First-principles data

According to PBEsol, BaSi6N8O in Imm2 ((001)-plane biaxial strain: -3.6%, cell clamped out of plane) has an energy relative to the unstrained cell of 44.50 meV/atom and a mean in-plane stress, positive in tension of -17.36 GPa.